DFT results

When an O atom (bonded to 1 In and 3 Ga; 2.52 Å from the defect) at an O vacancy (charge 0; the missing O was bonded to 1 In and 2 Ga; nearest metals In at 1.4 Å, Ga at 1.8 Å, Ga at 2.3 Å, In at 3.5 Å and In at 3.5 Å) in amorphous indium gallium zinc oxide with an atomic ratio of In:Ga:Zn = 3:1:1 is calculated with DFT-r2SCAN (remark: not checked against measurements; a learned potential made the glass; it may ionize in a larger cell; with the core hole its sign may differ), the initial-state O 1s binding-energy shift (relative to its element's mean in the defect-free film) is 0.20 eV and the initial-state O 1s binding-energy shift (relative to the same atom without the defect) is 0.34 eV.
We ran DFT-r2SCAN on an O atom (bonded to 2 In and 2 Ga; 3.67 Å from the defect) at interstitial H (charge -1; as H on metal; nearest metals In at 1.8 Å, In at 2.1 Å, In at 2.3 Å, In at 2.8 Å and In at 3.5 Å) in amorphous oxide of In and Ga in the atomic ratio 3:1 (remark: not checked against measurements; a learned potential made the glass; usually not the lowest form at this charge; without the cell's charged background, about 0.2 eV higher per unit of positive charge; with the core hole its sign may differ) and found that its initial-state O 1s binding-energy shift (relative to its element's mean in the defect-free film) is 0.14 eV and its initial-state O 1s binding-energy shift (relative to the same atom without the defect) is -0.07 eV.
We ran DFT-r2SCAN on an O atom (neighbours Zn at 1.91 Å (which has 4 O), Zn at 1.96 Å (3 O), Zn at 2.00 Å (4 O), Zn at 2.14 Å (4 O); 2.91 Å from the defect) at an O vacancy (charge +2; the missing O was bonded to 3 Zn; nearest metals Zn at 1.8 Å, Zn at 1.9 Å, Ga at 3.0 Å, Ga at 3.1 Å and Ga at 3.2 Å) in amorphous oxide of Ga and Zn in the atomic ratio 1:2 (remark: not checked against measurements; a learned potential made the glass; includes a lasting rearrangement of the glass; without the cell's charged background, about 0.2 eV higher per unit of positive charge; with the core hole its sign may differ) and found that its initial-state O 1s binding-energy shift (relative to its element's mean in the defect-free film) is 0.23 eV and its initial-state O 1s binding-energy shift (relative to the same atom without the defect) is 1.00 eV.
When an O atom (bonded to 2 In and 2 Ga; 3.35 Å from the defect) at interstitial H (charge -1; as a hydroxyl; nearest metals Ga at 2.6 Å, Ga at 2.6 Å, Ga at 2.8 Å, Ga at 2.8 Å and In at 3.0 Å) in amorphous oxide of In and Ga in the atomic ratio 1:5 is calculated with DFT-r2SCAN (remark: not checked against measurements; a learned potential made the glass; the structure isn't a minimum in HSE06; metals trap two of the electrons, and in HSE06 such forms are almost never as stable as charge +1; includes a lasting rearrangement of the glass; without the cell's charged background, about 0.2 eV higher per unit of positive charge; with the core hole its sign may differ), the initial-state O 1s binding-energy shift (relative to its element's mean in the defect-free film) is -0.46 eV and the initial-state O 1s binding-energy shift (relative to the same atom without the defect) is 0.15 eV.
When an O atom (bonded to 4 Zn; 3.94 Å from the defect) at interstitial H (charge +1; as a hydroxyl; nearest metals Zn at 2.4 Å, In at 2.6 Å, In at 2.7 Å, Zn at 2.9 Å and Zn at 3.0 Å) in amorphous indium gallium zinc oxide with an atomic ratio of In:Ga:Zn = 1:1:2 is calculated with DFT-r2SCAN (remark: not checked against measurements; a learned potential made the glass; without the cell's charged background, about 0.2 eV higher per unit of positive charge; with the core hole its sign may differ), the initial-state O 1s binding-energy shift (relative to its element's mean in the defect-free film) is -0.52 eV and the initial-state O 1s binding-energy shift (relative to the same atom without the defect) is 0.06 eV.
We ran DFT-r2SCAN on an O atom (bonded to 3 Ga; 3.21 Å from the defect) at an O vacancy (charge +2; the missing O was bonded to 3 Ga; nearest metals Ga at 1.7 Å, Ga at 2.4 Å, Ga at 2.7 Å, Ga at 2.9 Å and Ga at 3.2 Å) in amorphous oxide of Ga and Zn in the atomic ratio 5:1 (remark: not checked against measurements; a learned potential made the glass; without the cell's charged background, about 0.2 eV higher per unit of positive charge; with the core hole its sign may differ) and found that its initial-state O 1s binding-energy shift (relative to its element's mean in the defect-free film) is -0.46 eV and its initial-state O 1s binding-energy shift (relative to the same atom without the defect) is 0.25 eV.
When an O atom (bonded to 4 Zn; 2.81 Å from the defect) at an O vacancy holding two H (charge +2; as one H on metal and a hydroxyl; the missing O was bonded to 4 Zn; nearest metals Zn at 1.9 Å, Zn at 1.9 Å, Zn at 2.1 Å, Zn at 3.2 Å and Zn at 3.4 Å) in amorphous oxide of In and Zn in the atomic ratio 1:3 is calculated with DFT-r2SCAN (remark: not checked against measurements; a learned potential made the glass; without the cell's charged background, about 0.2 eV higher per unit of positive charge; with the core hole its sign may differ), the initial-state O 1s binding-energy shift (relative to its element's mean in the defect-free film) is -0.04 eV and the initial-state O 1s binding-energy shift (relative to the same atom without the defect) is 0.15 eV.
We ran DFT-r2SCAN on an O atom (bonded to 3 Ga; 2.99 Å from the defect) at an O vacancy (charge 0; the missing O was bonded to 2 Ga and 1 Zn; nearest metals Zn at 1.3 Å, Ga at 1.6 Å, Ga at 2.8 Å, Ga at 3.2 Å and Ga at 3.5 Å) in amorphous oxide of Ga and Zn in the atomic ratio 2:1 (remark: not checked against measurements; a learned potential made the glass; includes a lasting rearrangement of the glass; with the core hole its sign may differ) and found that its initial-state O 1s binding-energy shift (relative to its element's mean in the defect-free film) is -0.01 eV and its initial-state O 1s binding-energy shift (relative to the same atom without the defect) is -0.34 eV.
When an O atom (bonded to 2 In and 2 Zn; 2.90 Å from the defect) at an O vacancy with one H 2.0 Å away (charge -1; as H on metal; the missing O was bonded to 3 In and 1 Zn; the metals nearest to the vacant site are Zn at 1.5 Å, In at 2.0 Å, In at 2.3 Å, In at 2.8 Å and In at 3.0 Å) in amorphous oxide of In and Zn in the atomic ratio 1:1 is calculated with DFT-r2SCAN (remark: not checked against measurements; a learned potential made the glass; it may ionize in a larger cell; metals trap two of the electrons, and in HSE06 such forms are almost never as stable as charge +1; without the cell's charged background, about 0.2 eV higher per unit of positive charge; with the core hole its sign may differ), the initial-state O 1s binding-energy shift (relative to its element's mean in the defect-free film) is 0.08 eV and the initial-state O 1s binding-energy shift (relative to the same atom without the defect) is -0.01 eV.
We ran DFT-r2SCAN on an O atom (bonded to 2 In and 1 Ga; to 1 In and 2 Ga without the defect; 3.84 Å from the defect) at an O vacancy holding one H (charge -1; as H on metal; the missing O was bonded to 3 In and 1 Ga; nearest metals Ga at 1.9 Å, In at 2.4 Å, In at 2.6 Å, In at 2.7 Å and In at 3.1 Å) in amorphous oxide of In and Ga in the atomic ratio 1:1 (remark: not checked against measurements; a learned potential made the glass; it may ionize in a larger cell; metals trap two of the electrons, and in HSE06 such forms are almost never as stable as charge +1; includes a lasting rearrangement of the glass; without the cell's charged background, about 0.2 eV higher per unit of positive charge; with the core hole its sign may differ) and found that its initial-state O 1s binding-energy shift (relative to its element's mean in the defect-free film) is -0.47 eV and its initial-state O 1s binding-energy shift (relative to the same atom without the defect) is 0.01 eV.
When an O atom (bonded to 3 Zn; to 4 Zn without the defect; 2.69 Å from the defect) at an O vacancy (charge +2; the missing O was bonded to 4 Zn; nearest metals Zn at 1.9 Å, Zn at 2.0 Å, Zn at 2.3 Å, Zn at 2.4 Å and Ga at 2.9 Å) in amorphous oxide of Ga and Zn in the atomic ratio 1:5 is calculated with DFT-r2SCAN (remark: not checked against measurements; a learned potential made the glass; without the cell's charged background, about 0.2 eV higher per unit of positive charge; with the core hole its sign may differ), the initial-state O 1s binding-energy shift (relative to its element's mean in the defect-free film) is 0.69 eV and the initial-state O 1s binding-energy shift (relative to the same atom without the defect) is 0.53 eV.
We ran DFT-r2SCAN on an O atom (bonded to 1 In and 2 Ga; 2.66 Å from the defect) at interstitial H (charge -1; as H on metal; nearest metals Ga at 1.6 Å, Ga at 1.9 Å, Zn at 3.1 Å, In at 3.1 Å and Ga at 3.4 Å) in amorphous indium gallium zinc oxide with an atomic ratio of In:Ga:Zn = 2:1:2 (remark: not checked against measurements; a learned potential made the glass; usually not the lowest form at this charge; includes a lasting rearrangement of the glass; without the cell's charged background, about 0.2 eV higher per unit of positive charge; with the core hole its sign may differ) and found that its initial-state O 1s binding-energy shift (relative to its element's mean in the defect-free film) is 0.12 eV and its initial-state O 1s binding-energy shift (relative to the same atom without the defect) is -0.12 eV.
When an O atom (bonded to 1 Ga and 3 Zn; 3.02 Å from the defect) at interstitial H (charge -1; as a hydroxyl; nearest metals Zn at 2.3 Å, Zn at 2.4 Å, Ga at 2.5 Å, Ga at 2.6 Å and Zn at 2.7 Å) in amorphous indium gallium zinc oxide with an atomic ratio of In:Ga:Zn = 2:3:1 is calculated with DFT-r2SCAN (remark: not checked against measurements; a learned potential made the glass; metals trap two of the electrons, and in HSE06 such forms are almost never as stable as charge +1; without the cell's charged background, about 0.2 eV higher per unit of positive charge; with the core hole its sign may differ), the initial-state O 1s binding-energy shift (relative to its element's mean in the defect-free film) is 0.08 eV and the initial-state O 1s binding-energy shift (relative to the same atom without the defect) is -0.35 eV.
We ran DFT-r2SCAN on an O atom (bonded to 1 Ga and 3 Zn; 3.00 Å from the defect) at an O vacancy holding one H (charge -1; as H on metal; the missing O was bonded to 2 Ga and 1 Zn; nearest metals Zn at 1.7 Å, Ga at 1.7 Å, Ga at 2.1 Å, Zn at 3.4 Å and Ga at 3.5 Å) in amorphous oxide of Ga and Zn in the atomic ratio 1:1 (remark: not checked against measurements; a learned potential made the glass; metals trap two of the electrons; without the cell's charged background, about 0.2 eV higher per unit of positive charge; with the core hole its sign may differ) and found that its initial-state O 1s binding-energy shift (relative to its element's mean in the defect-free film) is 0.15 eV and its initial-state O 1s binding-energy shift (relative to the same atom without the defect) is -0.19 eV.
When an O atom (bonded to 3 Ga; 2.88 Å from the defect) at interstitial H (charge +1; as a hydroxyl; nearest metals Ga at 2.3 Å, Ga at 2.4 Å, Ga at 2.7 Å, Ga at 2.7 Å and Ga at 3.0 Å) in amorphous-phase Ga₂O₃ is calculated with DFT-r2SCAN (remark: not checked against measurements; a learned potential made the glass; without the cell's charged background, about 0.2 eV higher per unit of positive charge; with the core hole its sign may differ), the initial-state O 1s binding-energy shift (relative to its element's mean in the defect-free film) is 0.01 eV and the initial-state O 1s binding-energy shift (relative to the same atom without the defect) is 0.20 eV.
We ran DFT-r2SCAN on an O atom (bonded to 2 In and 1 Ga; 3.11 Å from the defect) at an O vacancy holding one H (charge +1; as H on metal; the missing O was bonded to 3 In and 1 Ga; nearest metals Ga at 1.8 Å, In at 2.2 Å, In at 2.5 Å, In at 2.8 Å and In at 3.6 Å) in amorphous In-Ga-Zn oxide (In:Ga:Zn = 10:1:1) (remark: not checked against measurements; a learned potential made the glass; the structure isn't a minimum in HSE06; without the cell's charged background, about 0.2 eV higher per unit of positive charge; with the core hole its sign may differ) and found that its initial-state O 1s binding-energy shift (relative to its element's mean in the defect-free film) is -0.20 eV and its initial-state O 1s binding-energy shift (relative to the same atom without the defect) is -0.02 eV.